{"compound": "near-interface V_O in an Al₂O₃/SiO₂/Si(001) heterostructure", "system": "2.6 Å from the lower Si(001) interface (interface 4) into the amorphous SiO₂, bonded to 2 Si atoms", "method": "HSE06", "remark": "one site in one model", "total spin moment in charge state 0 [μB]": 0.00, "nearest Si–Si spacing across the vacancy for q = 0 [Å]": 2.35}
{"compound": "interstitial hydrogen near the interfaces of a ZrO₂/SiO₂ bilayer dielectric on Si(001)", "system": "0.7 Å into the amorphous SiO2 from interface 1, the upper (001) face of Si against SiO2, bonded to 2 Si at charge +1, bonded to 1 Zr at charge -1", "method": "HSE06", "remark": "one site in one model; its depth differs with its charge", "total spin moment in charge state +1 [μB]": 0.00, "closest-neighbor bond length of the H atom, to Si, charge state +1 [Å]": 1.577, "IAO charge of the H atom, charge state +1 [e]": -0.17}